Computed values

compound  symmetry  system  theory  remark  result
ordered Rb<sub>0.5</sub>K<sub>0.5</sub>ZnP  P-3m1, trigonal  (11-20) surface, thickness t = 6.1 Å  r²SCAN  -  computed band gap 1.47 eV
orthorhombic TlO4Cl  Pnma  (100) surface, 9.3 Å film  PBEsol  -  E<sub>vac</sub> − E<sub>CBM</sub> 2.47 eV
Cu<sub>3</sub>Au<sub>5</sub>  P4/mmm, tetragonal  -  MACE-MPA-0 (machine-learned potential)  -  V/N 15.9 Å3/atom
Ag<sub>2</sub>Au<sub>2</sub>Sr  I4/mmm, tetragonal  (100) surface, thickness t = 6.2 Å  HSE06  doubtful  density of electronic states g(E) within roughly 0.2 eV on either side of the Fermi level 0.314 states/eV per atom